DFT results

## α-cristobalite SiO2 cut along the (101) plane and hydroxylated to 4.9 Q³ Si–OH groups per nm², etch step (*O)TiF3 + H2O(g) → *OH + TiF3(OH)(g) (H2O breaking the last Ti-O back bond; once the site has reacted with 2 HF; Ti in place of the reacting Si atom; the site also has a dative bond to *OH), in-plane cell area of 1.63 nm²
rev-vdW-DF2//r²SCAN+rVV10 results
remark: r2SCAN+rVV10 missed its lab check on barriers; a higher saddle may lie on the way; the saddle covers only a later part of the step
activation energy from the adsorbed state: 0.86 eV
barrier height relative to the separated reactants: 0.32 eV
effective barrier (largest energy rise from an earlier to a later state along the pathway, including desorption): 1.16 eV